PBEsol run on CaB2C2 [I4/mcm] (remark: without LO-TO splitting) finished: highest Γ-point phonon frequency = 1307 cm⁻¹
TPSS run on Ga5P4Sb [I-4m2] (remark: doubtful: it includes the strain energy of another functional's geometry) finished: ΔH_f = -0.31 eV per atom
AM05 run on Ca2Ag3Au [R-3m] finished: ΔH_f = -0.34 eV per atom
PBEsol run on Mg2HgZn3S6 [P3m1] (remark: without LO-TO splitting) finished: highest Γ-point phonon frequency = 400 cm⁻¹
HSE06 run on ZnCdHgSe2Te [Cm] finished: calculated band-gap energy = 0.35 eV
HISS run on HfSn2 [I4/mmm] finished: N(E) within ~0.2 eV of E_F = 0.723 states/eV per atom, mean carrier speed at the Fermi energy = 6.347 10⁵ m/s
optB88-vdW run on zinc nitride [P-3m1] finished: mean atomic volume = 11.2 A^3/atom
PBEsol run on Zn3WN4 [I-42m] finished: isotropic shear modulus μ (Hill approximation) = 63.91 GPa, Hill-averaged Young's modulus = 169.4 GPa, elastic constant C11 = 221.6 GPa, elastic constant C12 = 130.9 GPa, elastic constant C13 = 133.8 GPa
HSE06 run on LuBiO4 [C2/c] finished: mean atomic volume = 12.7 A^3/atom
r²SCAN run on La4SeS3F4 [Fmm2] finished: ΔH_f = -3.38 eV per atom
r²SCAN run on Hg4S2SeTe [Cm] finished: ΔH_f = -0.12 eV per atom
PBEsol run on TiTaNb2Ge2 [P4mm] finished: N(E) within ~0.4 eV of E_F = 0.525 states/eV per atom
r²SCAN run on Sn4S5 [I4/m], under biaxial strain of -1.2% in the (110) plane finished: cell length c = 5.520 Å, ρ = 4.851 g/cm3, average nearest-neighbor distance = 2.688 Å, minimum distance from Sn to its nearest neighbors = 2.675 Å, maximum first-shell bond length around tin = 2.882 Å, perpendicular strain ε_⊥ along the (110) normal = 0.990 %
N12 run on MgAg2 [C2/c] finished: mean atomic volume = 17.5 A^3/atom
HSE06 run on Cs2KInBr4 [P2/m], at 6 GPa finished: calculated band-gap energy = 3.07 eV
MACE-MPA-0+D3(BJ) (machine-learned potential) run on Mg2Zn2SnGeO8 [C2/m] finished: ΔH_f = -2.14 eV per atom